compound; symmetry; system; method; remark; result
(0001)-oriented hexagonal La₂O₃ with a hydroxylated surface (OH coverage: 10.0 nm⁻²); -; "band of the O-H stretch of OH bonded to three La (the lower in wavenumber of 2 such; one mode per cell) at the reacting site before the step O-H* + O-HfCl3* → (O)2HfCl2* + HCl (earlier: HfCl4 binds at O-H and loses Cl as HCl), in-plane cell area of 1.2 nm²"; r2SCAN+rVV10; "such values missed their lab check in r2SCAN+rVV10; one of several forms of this termination"; "harmonic vibrational wavenumber ν̃ 3763 1/cm; Morse estimate of the anharmonic vibrational wave number 3572 1/cm; harmonic vibrational frequency upon H-to-D isotopic substitution 2740 1/cm"
Si–Si bond-breaking reaction between OH⁻ and Si(OH)₃-Si(SiH₃)(GeH₃)₂, a cluster model for SiGe, in water; -; 3 additional explicit H₂O, etchant at 1 mol L⁻¹, associative reaction path; ωB97M-V/SMD//B3LYP-D4; this method missed its lab check; "E_elec(RC) rel. to isolated reactants -102.6 kJ/mol; electronic energy ΔE of transition state 1 (hydrogen transfer and Si–O bond formation) referenced to the free reactants -47.6 kJ/mol; electronic energy of intermediate 1 (adduct) referenced to the infinitely separated reactants -80.3 kJ/mol; E_elec of the Si–Si cleavage transition state TS2 relative to the sum of the isolated reactant energies -83.4 kJ/mol; E_elec rel. to isolated reactants (2nd intermediate, bond broken, new group on centre) -135.7 kJ/mol; electronic energy of the third transition state (hydrogen transfer) with respect to the separated reactants -95.6 kJ/mol"
α-cristobalite SiO2(101) with 4.9 single silanols per nm²; -; gain peak (mostly the C-H stretch of CH bonded to two C and Ru) in the infrared difference spectrum (after less before, reacting groups only, field normal to the surface, 20 cm-1 line width) of the step O-H* + Ru(EtCp)(dmpd) → O-Ru(dmpd)* + EtCpH (dmpd = 2,4-dimethylpentadienyl), 1.6 nm² cell; r2SCAN+rVV10; "not checked against measurements; the product may have lower forms"; gain in integrated IR intensity per cell, taken as that of one line of matching height 8.7 km/mol
Sr/Nb co-doped tetragonal Hf₀.₅Zr₀.₅O₂ (P42/nmc) with 6.25% Sr and 12.5% Nb on the cation sites; -; fully relaxed Hf₁₃Zr₁₃Nb₄Sr₂O₆₄ supercell, one special quasi-random structure; r2SCAN+rVV10; the tetragonal cell is distorted, and is tetragonal only on average; "CN_eff(Nb) 5.3; average bond length of Nb 1.965 Å; CN_eff(Hf) 6.3; average bond length of Hf 2.123 Å; CN_eff(Zr) 6.1; average bond length of Zr 2.132 Å"
gallium arsenide (GaAs); -; Te–vacancy complex (Te_As–V_Ga), charge 0, spin 1, about C3v symmetry, nucleus: As with 3 Ga at 2.44 to 2.46 Å, with the most spin, mean of 3 alike; DD-PBE0 on HSE06 geometries; "the ground state is unsure; probably depends on the cell's size"; net unpaired spin inside the atomic Voronoi polyhedron 0.301 electrons
amorphous In-Ga-Zn oxide (In:Ga:Zn = 1:2:1); -; O atom (bonded to 1 Ga and 3 Zn at 1.85 to 2.21 Å), defect-free, quenched sample 8; DFT (r2SCAN); "such values missed their lab check; a learned potential made the glass"; "¹⁷O C_Q -2.88 MHz; EFG asymmetry parameter η 0.46"
a regular Ge-Ge bond with added 2 F near the interface of nitrided GeO2 on Ge(001); -; 1.1 Å into the Ge from interface 2; hybrid DFT (HSE06); "one site in one model; not checked against measurements"; "passivation reaction energy ΔEr (products minus reactants, F₂ molecules as the atom reservoir, EF at mid-gap of Ge) -5.29 eV; passivation reaction energy (negative if exothermic) from 2 HF, releasing H2 (Fermi level at mid-gap of Ge) 0.52 eV"
bismuth interstitial in amorphous NbN; -; relaxed from the largest voids, site-averaged; DFT (r2SCAN); a learned potential made the glass; "Bader effective charge of Bi at the easiest hop's saddle, positive for electron loss -0.11 e; volume assigned to bismuth by Bader partitioning at the transition state of the lowest-activation-energy hop 24.7 Å3; magnetic moment of Bi at the easiest hop's saddle 0 μB; minimum Bi–neighbour separation at the saddle point of the most facile hop 2.48 Å"
the reaction MoOF4* → MoF4* + O* on Mo(110) precovered with 7.1 CH3 per nm²; -; 1.12 nm² cell; r2SCAN+rVV10//rev-vdW-DF2; "the same calculation in rev-vdW-DF2 missed its lab check on clean surfaces' barriers; the layer rearranges into a higher form than its reference, and a lower one may exist"; "activation energy from the adsorbed reactant 0.40 eV; ETS(covered) − ETS(clean), both relative to the gas phase 1.97 eV"
gaseous TeH(OSiMe3); -; name: hydrido(trimethylsiloxo)tellurium; binary-encounter-Bethe (BEB) theory on G0W0 levels//ωB97X-D3(BJ); this method missed its lab check; maximum total electron ionization cross section σ_max 20.3 Å²
CoCl₂(101̄4) with a single CoCl₂ unit added; -; reaction Co(NMe3)2* + 2 Cl* → CoCl2(NMe3)2(g) at the added Co atom (originally bonded to 4 Cl), surface area of 1.49 nm² per cell; rev-vdW-DF2//r2SCAN+rVV10; not checked against measurements; E_des of the etch product 1.17 eV
gaseous NbOBr; -; name: bromooxoniobium; binary-encounter-Bethe (BEB) theory on G0W0 levels//ωB97X-D3(BJ); not checked against measurements; "maximum total electron ionization cross section σ_max 11.6 Å²; electron energy at the ionization cross section maximum 66 eV"
pristine TiN (100) facet; -; "C atom (in CH3In; bonded to 3 H and In) of the adsorbed product of the step InMe2* → InMe* + Me* (earlier: InMe3 dissociates at its bond to Me), surface coverage 0.86 nm⁻²"; RPBE ΔSCF on r2SCAN+rVV10 geometries; "its lab check passed, but had no case like this; the program warned about the relaxation's electronic state; the product may have lower forms"; C 1s core-level binding energy relative to EF (calibrated against one experimental peak) 283.92 eV
magnesium oxide (MgO); -; Li–Li complex (Li_Mg–Li_Mg), charge 0, spin 1, about D2h symmetry, nucleus: Mg with 6 O at 2.04 to 2.12 Å, 2.1 Å from the atom with the most spin, mean of 4 alike; hybrid DFT (HSE06); "HSE06, which gave the structure, may spread the hole too far; the isotropic part lacks core polarization"; "principal value of A(²⁵Mg) with the lowest magnitude 1.48 MHz; principal value of A(²⁵Mg) with the second-largest magnitude 2.39 MHz; largest-magnitude principal value of the ²⁵Mg hyperfine tensor 2.41 MHz"
Cu_In with added H near the a-HfO₂/a-In₂O₃ interface; -; 3.2 angstroms inside the In₂O₃ (amorphous) from interface 1; hybrid DFT (HSE06); "one site in one model; its depth differs with its charge; this method missed its lab check"; isotropic Cu-63 hyperfine coupling constant of the atom with the largest spin density, charge state +2 -403.7 MHz
H2 adsorbed on Ru/Si-terminated CsCl-type RuSi(110) precovered with 6.2 P per nm²; -; 0.97 nm² cell; rev-vdW-DF2; this method missed its lab check on clean surfaces; energy of adsorption (negative = exothermic) -0.09 eV
rutile (titanium dioxide); -; F–F complex (F_O–F_O), charge +1, spin 1/2, about C1 symmetry, nucleus: O with 3 Ti at 1.90 to 2.03 Å, 2.03 Å from the atom with the most spin; DD-PBE0 on HSE06 geometries; this charge is never the stable one; "isotropic ¹⁷O HFCC 4.91 MHz; uniaxial hyperfine constant b of the oxygen-17 nucleus (A∥ = a + 2b) -1.91 MHz; ¹⁷O quadrupole coupling constant 1.25 MHz; net unpaired spin inside the atomic Voronoi polyhedron 0.011 electrons"
amorphous oxide of In and Zn in the atomic ratio 1:3; -; O atom (neighbours Zn at 1.98 Å (which has 4 O), Zn at 2.02 Å (4 O), In at 2.17 Å (5 O), In at 2.37 Å (6 O)), defect-free, melt-quenched sample 6, broadened by 1 eV, energy scale aligned to the experimental peak of ZnO; r2SCAN with half a core hole; "such values missed their lab check; a learned potential made the glass"; "E_onset (O K-edge, σ = 0.25 Mb) 531.28 eV; center of mass of the O K-edge XAS spectrum between 528 and 548 eV 538.19 eV; O K-edge NEXAFS peak position (1st of 2) 536.9 eV; E_peak (O K-edge XAS, 2nd of 2 peaks) 541.1 eV"
rutile germania; P4₂/mnm, tetragonal; Au replacing Ge (Au_Ge), N↑ − N↓ equivalent to 1 μB at q = 0 and 2 μB at q = -1; r2SCAN + one-dimensional multiphonon theory with HSE06 coupling; "from an extrapolated curve; other routes probably dominate; such values missed their lab check badly, and real capture can be far faster"; hole-capture cross section of the -1 charge state at 300 K, direct multiphonon process 1.7e-23 cm²
SiHCl₃* dissociation into SiCl₃* and H* on Si-terminated NbSi₂(101̄2) with 9.1 preadsorbed Cl atoms per nm²; -; in-plane cell area 1.53 nm²; RPBE//rev-vdW-DF2; "the layer has a lower arrangement that the search missed; the surface itself rearranges; counts from the reactant's rearranged layer; the top may be too high, as its layer is in a higher form than the reactant's; the search may have missed a lower arrangement of the layer; may include a further rebuilding of the surface; the clean surface's value is doubtful"; ETS(covered) − ETS(clean), both relative to the gas phase 2.45 eV
H-terminated Si₀.₅Ge₀.₅(100)-(2×1) (one H per dimer atom) after addition of 3.3 HF per nm²; -; recoil ejection of F from the surface, 1.22 nm² slab at 0 K, outermost F with 1 bond to substrate Si, launched at 8.195 eV along the outward normal, single run; r2SCAN molecular dynamics; -; rise in potential energy 76.06 fs into the simulation 6.75 eV
SiO₂ on (001) silicon (model 3); -; "Si atom (bonded to 3 Si at 2.30 to 2.42 Å; 2.5 Å from the defect's centre; 2.3 Å into the Si from the interface) at a Si vacancy with added 2 H (charge -1; spin moment 1 μB; 3.4 Å into the Si from the interface) in a stack"; hybrid DFT (HSE06); one small model of the interface; ground-state IAO charge of Si -0.23 e
IrCl(CO)₃ + SiH₃N(CH₃)₂ → Ir(N(CH₃)₂)(CO)₃ + SiH₃Cl (ligand exchange, gas phase); -; -; r2SCAN-D4//ωB97X-D3(BJ); "not checked against measurements; the saddle lies below the separated products"; enthalpic barrier at 298 K from infinitely separated reactants along the singlet reaction path 24.8 kJ/mol
Br/Al(110) at a coverage of 6.7 atoms/nm²; -; recoil ejection of AlBr from the surface, outward kick normal to the surface on all of AlBr including shared ligands, 7 Al-Al, 1 Al-Br, 1 Br-Al bonds to the surface, Al 2.24 Å below the highest atom, A = 0.90 nm², T = 0 K; r2SCAN molecular dynamics; "this method missed its lab check on differences between elements' cohesive energies; it probably has to squeeze past another atom; the threshold for a recoil of one of its atoms alone could be quite different"; "min. recoil energy required for ejection 3.49 eV; ratio of threshold recoil energy to frozen-atom removal energy 1.21"
amorphous In-Ga-Zn oxide (In:Ga:Zn = 1:1:2); -; "In atom (with a share of the trapped electrons; neighbours O at 2.15, 2.24, 2.25 and 2.37 Å; nearest metal Ga at 2.76 Å; 2.87 Å from the defect) at interstitial H (charge -1; as a hydroxyl; nearest metals Zn at 2.4 Å, In at 2.6 Å, In at 2.7 Å, Ga at 2.9 Å and Zn at 2.9 Å)"; HSE06 on r2SCAN geometries; "such values missed their lab check, which had only other elements; a learned potential made the glass; it may ionize in a larger cell; metals trap two of the electrons, and in HSE06 such forms are almost never as stable as charge +1; includes a lasting rearrangement of the glass; the sign means little, as η is near 1"; "quadrupole coupling constant C_Q of ¹¹⁵In -234 MHz; EFG asymmetry parameter η 0.83"
Ru on Ni sites at the coincidence-matched interface of bilayer graphene with NiAl(110); -; one solute atom in 1.04 nm², cells matched 9:20 at the surfaces, in-plane twist 30°, graphene strains 0.8% and -1.2%; RPBE+D4; "the same calculation in r2SCAN missed its lab check; an idealized interface, with no sites tried inside the graphene"; Rice-Wang strengthening energy per solute atom (positive = strengthening, negative = embrittling), solute remaining on the NiAl surface 0.02 eV
reaction Cu(hfac)2* + H* → Cu(hfac)* + Hhfac* on Al/Cu-terminated η2-CuAl(001) (axes b < c < a); -; Hhfac: hexafluoroacetylacetone (enol), hfac: hexafluoroacetylacetonate; harmonic transition-state theory on r2SCAN+rVV10//rev-vdW-DF2; the same calculation in rev-vdW-DF2 missed its lab check on barriers; "base-10 logarithm of the per-site forward rate constant in s⁻¹ at 200 °C and unit coverages -3.8; base-10 logarithm of the per-site forward rate constant in s⁻¹ at 300 °C and unit coverages -0.8; base-10 logarithm of the per-site forward rate constant in s⁻¹ at 400 °C and unit coverages 1.4; log₁₀(k_−1/s⁻¹), reverse step, per site with θ = 1 for each reacting adsorbate, T = 300 °C -9.0"
Al/Ni-terminated NiAl(110) with N in a subsurface interstitial position; -; most favorable subsurface site in the top 2.15 Å for the most weakly adsorbed atom at a coverage of 10.0 N atoms per nm² (7 per supercell), the rest left on the surface; rev-vdW-DF2; the layer reconstructs the surface, and other reconstructions may be lower; "smallest of the three nitrogen vibration frequencies in the rigid-lattice approximation 431 1/cm; N local vibrational mode (LVM) frequency, middle of three, host frozen 533 1/cm; vibrational wavenumber of N in the frozen host (highest of its three modes) 585 1/cm"
wurtzite AlN; P63mc; C on Al's site, net spin 1 μB at charge +2 and 0 μB at charge +1; DFT (r2SCAN); "one charge would lose its carrier to a band; from an extrapolated curve; such values missed their lab check"; relaxation energy in charge state +2, from the equilibrium geometry of charge state +1 1.93 eV
ordered Hf₀.₅Zr₀.₅O₂; Pc, monoclinic; La–W complex (La_Zr–W_Hf), polar orthorhombic phase, Hf and Zr in alternate (001) planes, charge -3, spin 1, about C1 symmetry, nucleus: Zr with 7 O at 2.06 to 2.22 Å, 3.46 Å from the atom with the most spin; hybrid DFT (HSE06); "hardly checked against measurements for such a metal; the isotropic part is numerically unsure by about 3 MHz; the isotropic part lacks core polarization"; ⁹¹Zr Fermi contact term A_iso -7.82 MHz
reactant complex of the gas-phase ligand exchange Ir(EtCp)(CO)2 + AlH3 → IrH(CO)2 + AlH2(EtCp); -; 2S+1 = 1; PW6B95-D3(BJ)//ωB97X-D3(BJ); not checked against measurements; H − H(separated reactants) at 298 K -85.7 kJ/mol
amorphous oxide of In and Zn in the atomic ratio 2:1; -; "O atom (bonded to 4 In; 3.66 Å from the defect) at an O vacancy holding two H (charge +2; as one H on metal and a hydroxyl; the missing O was bonded to 1 In and 2 Zn; nearest metals Zn at 1.7 Å, In at 2.1 Å, Zn at 2.5 Å, In at 3.4 Å and In at 3.5 Å)"; DFT (r2SCAN); "such values missed their lab check; a learned potential made the glass"; "¹⁷O C_Q 2.91 MHz; EFG asymmetry parameter η 0.55"